Co2 Cu1 Ni1 (R3m, no. 160), ε_biax = +0.8% in the (10-10) plane by r²SCAN -> magnetic moment 1.04 μB per atom
NbVW2 (P2/m), P2/m order with 75% unlike pairs by PBE -> calculated band gap 0.00 eV